Calculated properties

PbZrO4 (P2/c, #13)
functional: DFT-r2SCAN
density: 7.62 g/cm^3
E_hull (compound itself excluded from the hull): 35 meV atom⁻¹
atomization energy per atom: 5.60 eV atom⁻¹

Y3S4 (Cmmm, #65)
functional: DFT-r2SCAN
density: 3.90 g/cm^3
E_hull (compound itself excluded from the hull): 10 meV atom⁻¹
atomization energy per atom: 5.83 eV atom⁻¹
N(EF): 0.23 per eV per atom

ordered AgIn0.5Al0.5O2 (P-3m1, #164)
functional: DFT-r2SCAN
density: 6.82 g/cm^3
E_hull (compound itself excluded from the hull): 96 meV atom⁻¹
atomization energy per atom: 4.50 eV atom⁻¹

Li4Ta3TeO12 (P1, #1)
functional: DFT-r2SCAN
density: 6.96 g/cm^3
E_hull (compound itself excluded from the hull): 55 meV atom⁻¹
atomization energy per atom: 5.85 eV atom⁻¹
N(EF): 0.13 per eV per atom